PET-OMAD-S (machine-learned potential) gives Ba$_2$Cu$_2$Cd$_2$Te$_5$ (space group P1) (under an applied pressure of 0.5 GPa) a volume of 30 Å³ per atom.
DFT (PBEsol) gives Cs2KYBr6 (space group Fm-3m, cubic) (+3.6% biaxial strain parallel to (001)) (remark: doubtful) a hole mass (harmonic mean over directions) of 1.860 m_e.
DFT (LDA) gives Ag$_3$In$_2$Sn$_3$ (space group R$\bar{3}$m) (remark: without LO-TO splitting) a highest zone-center phonon of 201 cm⁻¹.
DFT (PBEsol) predicts that SrRuTeO$_6$ (space group P312) (-2.25% (0001) biaxial strain) has a volume of 14 Å³ per atom.